Computed values

## a-SiO₂ with a low mass density, one Xe atom
transition-state theory on PBE0-D3(BJ) on r2SCAN+rVV10 geometries results
remark: not checked against measurements; the glass is a bond-switching model; uncertain by an order of magnitude or more; a real film may be far more permeable; in some cells the top is approximate, as no saddle converged
log10 of the permeability in mol/(m s Pa) (dilute gas, 200 °C, median over 5 cells): -18.4
log10 of the permeability in mol/(m s Pa) (dilute gas, 400 °C, median over 5 cells): -17.2
log10 of the permeability in mol/(m s Pa) (dilute gas, 900 °C, median over 5 cells): -15.8

## amorphous SiCN:H dielectric whose H atomic fraction is 39% (represented by Si₃₆N₂₂C₂₈H₅₄), one NH3 molecule
transition-state theory on PBE0-D3(BJ) on r2SCAN+rVV10 geometries results
remark: not checked against measurements; the glass is a bond-switching model; uncertain by an order of magnitude or more; a real film may be far more permeable; in some cells a lower path may be missing
log10 of the permeability in mol/(m s Pa) (dilute gas, 200 °C, median over 5 cells): -17.9
log10 of the permeability in mol/(m s Pa) (dilute gas, 400 °C, median over 5 cells): -17.1

## B/P co-doped amorphous silica (3 B and 2 P per 14 Si, Si₂₈B₆P₄O₇₅ supercell), one He atom
transition-state theory on PBE0-D3(BJ) on r2SCAN+rVV10 geometries results
remark: not checked against measurements; the glass is a bond-switching model; uncertain by an order of magnitude or more; a real film may be far more permeable
log10 of the permeability in mol/(m s Pa) (dilute gas, 25 °C, median over 5 cells): -16.2
log10 of the permeability in mol/(m s Pa) (dilute gas, 200 °C, median over 5 cells): -14.9
log10 of the permeability in mol/(m s Pa) (dilute gas, 400 °C, median over 5 cells): -14.3
log10 of the permeability in mol/(m s Pa) (dilute gas, 900 °C, median over 5 cells): -13.7

## organosilicate glass (SiCOH) with two methyl groups to three Si (modelled as Si27C18O45H54), one CO2 molecule, at one cell's bottleneck, centred 1.68 Å from the nearest atom of the undisturbed glass, closest contact O to H 2.33 Å
transition-state theory on r2SCAN+rVV10 results
remark: not checked against measurements; the glass is a bond-switching model; uncertain by an order of magnitude or more; a real film may be far more permeable
log10 of the permeability in mol/(m s Pa) (that cell's, dilute gas, 25 °C): -16.3
log10 of the permeability in mol/(m s Pa) (that cell's, dilute gas, 200 °C): -15.7
log10 of the permeability in mol/(m s Pa) (that cell's, dilute gas, 400 °C): -15.3